Simulation summary

MoRe in Cmmm, no. 65, under 16 GPa pressure by PET-OMat-S (machine-learned potential) => enthalpy difference with respect to the P3m1 structure -108.5 meV atom⁻¹
Y2CdSe4 in P-6m2, no. 187, under 1.5 GPa pressure by PET-MAD-S 1.6 (machine-learned potential) => enthalpy difference with respect to the P3m1 structure -77.30 meV atom⁻¹
ordered ZnS0.5Se0.5 in P-4m2, no. 115, under 3 GPa pressure by DFT (PBEsol) => enthalpy difference with respect to the P3m1 structure -4.49 meV atom⁻¹
CdMnTe2 in I-42d, at 1.5 GPa by DFT (PBE) (remark: doubtful: it includes the strain energy of another functional's geometry) => enthalpy difference with respect to the P3m1 structure -12.41 meV atom⁻¹
ScBN2 in Pna21, no. 33, under 5 GPa pressure by DFT (PBE) => enthalpy difference with respect to the P3m1 structure -482.2 meV atom⁻¹